Calculated properties

formula, symmetry, system, method, remark, energy of substitution [eV]
ordered Hg₀.₅Zn₀.₅S, R3m, "Sb-for-Zn substitution, substituted fraction x = 1/7", r2SCAN, -, 3.00
Ba4Se3S5, P1, "As substituting for S (site 4 of 5), 1 in 15", r2SCAN, -, 1.61
w-BN, P63mc, "S substituting for N, 1 in 18", SevenNet-l3i5 (machine-learned potential), -, 4.03
SnPtSSe₃, P3m1, "N-for-S substitution, substituted fraction x = 1/4", PBE+D3(BJ), -, 2.42
3C-silicon carbide, -, "B-for-Si substitution, substituted fraction x = 1/16", PBE, -, 2.29
Ti₂Nb₂CN₃, Pmmm, "Sn-for-Ti substitution (next to 6 N), substituted fraction x = 1/8", PBEsol, -, 5.97
In₂Al₂N₃P, Cm, "C-for-N substitution (next to 2 Al), substituted fraction x = 1/12", PBE, doubtful: it includes the strain energy of another functional's geometry, 2.54
WRuSi, P31m, "Al substituting for Si (3-fold site), 1 in 9", PBEsol, -, 1.24
MgCd5Se3Te3, P3m1, "P substituting for Te (next to 3 Cd and 1 Mg), 1 in 9", PBEsol, -, 1.41
fcc palladium, -, "Cu on a lattice site, substituted fraction x = 1/27", optB88-vdW, doubtful: it includes the strain energy of another functional's geometry, -0.25
zinc-blende cadmium selenide, F4̄3m, "Te-for-Se substitution, substituted fraction x = 1/16", PET-MAD-S 1.6+D3(BJ) (machine-learned potential), -, 0.48
ordered Si₀.₅Ge₀.₅, P6₃mc, "In-for-Si substitution (site 2 of 2), substituted fraction x = 1/16", AM05, doubtful: it includes the strain energy of another functional's geometry, 0.97
CsLiMoO4, F-43m, "Co substituting for Li, 1 in 4", PBEsol, -, 4.40
ordered In₁.₅Ga₀.₅O₃, R3, "Sn-for-In substitution (site 3 of 3), substituted fraction x = 1/12", PBE, -, 0.38
HfZrNbTe₆, -, "I-for-Te substitution (next to 1 Hf and 2 Zr) in a sheet, substituted fraction x = 1/18", PET-OMat-S (machine-learned potential), -, -0.33
AlB₄Sb₅, Cm, "S-for-Sb substitution (site 2 of 5), substituted fraction x = 1/15", PBE, -, 1.01
ordered MoS₀.₅SeTe₀.₅, P3m1, "Cl-for-Te substitution, (0001)-oriented, in-plane biaxial strain of +1.6%, 1 of 4 sites doped", LDA, -, -0.53
ordered W₀.₅Mo₀.₅S₀.₂₅Se₁.₇₅, Cm, "P-for-Se substitution (site 7 of 7), substituted fraction x = 1/14", LDA, doubtful: it includes the strain energy of another functional's geometry, 1.13
Ru4GeSi3, R3, "Mn substituting for Ru (next to 1 Ge, 6 Ru and 6 Si), 1 in 16", PBE, -, 0.53
antiferrodistortive strontium titanate, -, "Ta-for-Ti substitution, substituted fraction x = 1/8", PBEsol, -, 0.60
Hf₄Al₃, Cmmm, "Zn-for-Al substitution, substituted fraction x = 1/12", MACE-MPA-0 (machine-learned potential), -, 0.38
LiPt₃CdZn₃, P4̄m2, "Na-for-Li substitution, substituted fraction x = 1/4", PET-OMat-S (machine-learned potential), -, 1.28
SnPb3TeSe3, Cm, "Bi substituting for Te, 1 in 4", PBEsol, doubtful: it includes the strain energy of another functional's geometry, 1.14
CdZn₅O₆, P3m1, "Cl-for-O substitution (site 4 of 6), substituted fraction x = 1/18", MACE-MPA-0 (machine-learned potential), -, 1.77
Ti₂Pd₃Si₂, R3m, "Hf-for-Ti substitution (11-fold site), substituted fraction x = 1/8", PBEsol, -, -0.21
La₃Al₁₁, C2/m, "Y-for-La substitution (site 2 of 2), substituted fraction x = 1/6", PBEsol, -, 0.21
C15 TaCo2, Fd-3m, "Pd substituting for Co, 1 in 16", r²SCAN+rVV10, doubtful, 0.51
ThCr2Si2-type BaRh₂As₂, -, "Al-for-As substitution, substituted fraction x = 1/10", MACE-MPA-0 (machine-learned potential), -, 0.38
Zr₂NbCN₂, Imm2, "O-for-N substitution (site 2 of 2), substituted fraction x = 1/10", r2SCAN, -, -1.57
BiSb₃, R3m, "Ge-for-Sb substitution (next to 6 Sb), substituted fraction x = 1/21", PET-OMAD-S (machine-learned potential), -, 0.27
Sn₃Se₂Te, P3̄m1, "As-for-Te substitution, substituted fraction x = 1/4", PET-OMat-S (machine-learned potential), -, 0.61
Cu2ZnSnSe4, I-42m, "Pb substituting for Cu, 1 in 8", MACE-MPA-0 (machine-learned potential), -, 0.75